Calculated properties

We ran r2SCAN+rVV10 on CsAgIn2Cl8 in R-3 and found that its ΔE(VB1–VB2) is 0.00 eV.